Computed values

Crystal; System; Method; Remark; Filled Kohn-Sham defect level relative to the conduction band minimum, charge 0 [eV]
oxygen vacancy in amorphous InGaZnO4; site-averaged; HISS; "a learned potential made the glass; leaves out levels buried in the valence band, so may be too shallow; some of its traps are shallow in r2SCAN, and may ionise in a larger cell"; -1.77